Calculated properties

Within r2SCAN, Mn on Os's site at the I2 stacking fault on (0001) in Os [P63/mmc] is found to have a Bader charge of Mn (on the site nearest the fault plane) of 0.82 e, a distance from Mn to its nearest atom (on the site nearest the fault plane) of 2.694 Å, a Bader charge of Mn (far from the fault) of 0.78 e, a distance from Mn to its nearest atom (far from the fault) of 2.668 Å and a relaxation volume (far from the fault) of -1.2 Å³. Substitutional manganese on the rhodium site in RhSi [Pnma, No. 62] was studied in r2SCAN, where its Bader charge of Mn equals 0.55 e, its magnetic moment of Mn equals 2.97 μB, its relaxation volume equals 0.2 Å³, its shortest Mn-Si distance equals 2.43 Å and its shortest Mn-Rh distance equals 2.75 Å.